Calculated properties

InLa₃Mg₂ (P4/mmm, #123) by GGA-PBEsol -> lowest zone-centre optic mode frequency (negative when imaginary) 53.31 cm-1